{"compound": "TiTaAl4", "space_group": "Amm2, orthorhombic", "method": "PBEsol", "remark": "doubtful: it includes the strain energy of another functional's geometry", "formation energy [eV/atom]": -0.33}
{"compound": "Al7GaTe2Se2S4", "system": "2D sheet", "method": "r2SCAN", "formation energy [eV/atom]": -0.80}
{"compound": "CdHg3Te4", "space_group": "Pm-3m, cubic", "method": "LDA", "formation energy [eV/atom]": -0.13}
{"compound": "B2NP", "space_group": "R3m, rhombohedral", "method": "PBEsol", "formation energy [eV/atom]": -0.33}
{"compound": "Al4B4N4As3P", "space_group": "P-6m2, hexagonal", "method": "PBE+D3(BJ)", "formation energy [eV/atom]": -0.23}
{"compound": "In4Ga2As2PSb3", "space_group": "C2, monoclinic", "method": "LDA", "formation energy [eV/atom]": -0.17}
{"compound": "PtBi2", "space_group": "I4/mmm", "method": "WC", "remark": "doubtful: it includes the strain energy of another functional's geometry", "formation energy [eV/atom]": -0.13}
{"compound": "Ag8SO3", "space_group": "F-43m", "method": "PBEsol", "formation energy [eV/atom]": 0.00}
{"compound": "K2TiF6", "space_group": "P-3m1, trigonal", "method": "PBEsol", "formation energy [eV/atom]": -3.28}
{"compound": "AlGaTeSe", "system": "2D sheet", "method": "PBEsol", "formation energy [eV/atom]": -0.43}
{"compound": "In2O3", "space_group": "C2/m, monoclinic", "method": "PBE", "remark": "doubtful: it includes the strain energy of another functional's geometry", "formation energy [eV/atom]": -1.49, "observed": "In2O3 (Ia-3): formation enthalpy -930.9 kJ/mol (298 K)"}
{"compound": "Zr3N4", "space_group": "I-43d, cubic", "method": "r2SCAN", "formation energy [eV/atom]": -1.59}
{"compound": "Ti2SiGe", "space_group": "C2/m, monoclinic", "method": "PBE", "remark": "doubtful: it includes the strain energy of another functional's geometry", "formation energy [eV/atom]": -0.49}
{"compound": "La2GaAl2As", "space_group": "Imm2, orthorhombic", "method": "MACE-MPA-0 (machine-learned potential)", "formation energy [eV/atom]": -0.75}
{"compound": "TiGeSi", "space_group": "C2/c, monoclinic", "method": "PBEsol", "formation energy [eV/atom]": -0.57}
{"compound": "W4S5Te3", "space_group": "P3m1, trigonal", "method": "vdW-DF-cx", "formation energy [eV/atom]": -0.57}
{"compound": "Nb2W2S7Se", "space_group": "Pm", "method": "optB88-vdW", "formation energy [eV/atom]": -1.06}
{"compound": "CuSn4", "space_group": "Ccce, orthorhombic", "method": "PBEsol", "formation energy [eV/atom]": -0.02}
{"compound": "MnPtSe2S2", "system": "sheet", "method": "PBE", "formation energy [eV/atom]": -0.42}
{"compound": "W2MoO9", "space_group": "Cmmm, orthorhombic", "method": "LAK", "remark": "doubtful: it includes the strain energy of another functional's geometry", "formation energy [eV/atom]": -2.24}
{"compound": "GaAlAsSb", "space_group": "R3m, rhombohedral", "method": "PBE", "remark": "doubtful: it includes the strain energy of another functional's geometry", "formation energy [eV/atom]": -0.26}
{"compound": "SbI3Cl7F", "space_group": "P1, triclinic", "method": "PBE+D3(BJ)", "formation energy [eV/atom]": -0.78}
{"compound": "MgZn4S5", "space_group": "R3m", "method": "r2SCAN", "remark": "doubtful: it includes the strain energy of another functional's geometry", "formation energy [eV/atom]": -1.10}
{"compound": "In2NP", "space_group": "P3m1", "method": "PBE", "formation energy [eV/atom]": 0.10}